DFT results

When the aqueous equilibrium [As(C2O4)(OH)4]⁻ + C2H2O4 ⇌ [As(C2O4)2(OH)2]⁻ + 2 H2O (ligand, in any protonation state: oxalate) is calculated with ωB97M-V/SMD//B3LYP-D4 with no outer waters (remark: not checked against measurements, and ωB97M-V/SMD's mean absolute error on binding constants is 9.3 log units), the decadic logarithm of Keq at 25 °C is 3.6 and the standard-state reaction Gibbs free energy (25 °C) is -20.7 kJ mol⁻¹.

When Hf(OH)4(H2O)2 + C4H6O5 = Hf(C4H3O5)(OH)(H2O)3 + 2 H2O (aqueous) (ligand, in any protonation state: L-malate) is calculated with ωB97M-V/SMD//B3LYP-D4 with no outer waters (remark: not checked against measurements, and ωB97M-V/SMD's mean absolute error on binding constants is 9.3 log units), the decadic logarithm of Keq at 25 °C is 9.5 and the standard-state reaction Gibbs free energy (25 °C) is -54.3 kJ mol⁻¹.

We ran LC-ωPBE-D3(BJ)/SMD//B3LYP-D4 with no outer waters on the reaction [SiO2(OH)2]²⁻ + C6H6O3 ⇌ [SiO2(C6H5O3)(OH)]²⁻ + H2O in aqueous solution (ligand, in any protonation state: maltolate) (remark: not checked against measurements, and ωB97M-V/SMD's mean absolute error on binding constants is 9.3 log units) and found that its decadic logarithm of Keq at 25 °C is -2.0.

When the aqueous equilibrium [HfF3(OH)(H2O)2] + HF + H2O ⇌ [HfF4(H2O)4] is calculated with ωB97M-V/SMD//B3LYP-D4 with no outer waters (remark: not checked against measurements, and ωB97M-V/SMD's mean absolute error on binding constants is 9.3 log units), the decadic logarithm of Keq at 25 °C is 5.7 and the standard-state reaction Gibbs free energy (25 °C) is -32.7 kJ mol⁻¹.